Computed values

* orthorhombic TiB (titanium monoboride) (Cmcm): r2SCAN+rVV10 D_calc 4.63 g/cm3, cohesive energy per atom 6.51 eV atom⁻¹, N(EF) 0.459 per eV per atom [measured: TiB (Pnma): density = 4.5 g/cm³, cohesive energy = 279 kcal/mol, or 6.05 eV per atom (298 K)]